Within MACE-MPA-0+D3(BJ) (machine-learned potential), SnGeSi4O12 in C2, No. 5 is found to have a cell volume per atom of 14 Å³ per atom.
A 2D sheet of Sb2Te3 in R-3m, No. 166 (1-layer-thick film) was studied in PBE+D3(BJ), where its VBM depth below vacuum equals 4.9 eV.
Within MACE-MPA-0+D3(BJ) (machine-learned potential), the point defect V_Sn[0] in ZnSnO3 in R32, No. 155 (vs. pure elements, 40 atoms/cell) is found to have an E_f of 9.3 eV.
a (110)-oriented NbP surface in I41md, No. 109 (14.2 Å thick layer) was studied in HSE03 (remark: doubtful: the step to a band edge, which was taken from another method's bands, may not hold here), where its electron affinity χ equals 3.7 eV.
InAl2As2Sb in P3m1, No. 156 was studied in DFT-LDA, where its Hill shear modulus equals 30.26 GPa, its VRH Young's modulus equals 77.76 GPa, its C11 equals 102.3 GPa, its C12 equals 40.40 GPa and its C13 equals 34.06 GPa.
A neutral O interstitial in HfTiO4 in P21 (24-atom cell, from the pure elements) was studied in GGA-PBE (remark: doubtful: it includes the strain energy of another functional's geometry), where its E_f equals 2.1 eV.
Within GGA-PBE, Sc2GaAlN4 in Cm, No. 8 is found to have a cell volume per atom of 10 Å³ per atom.
Within PW91, a (001)-oriented FeSi-type OsSi surface (7.2 Å thick layer) is found to have a WF of 4.9 eV.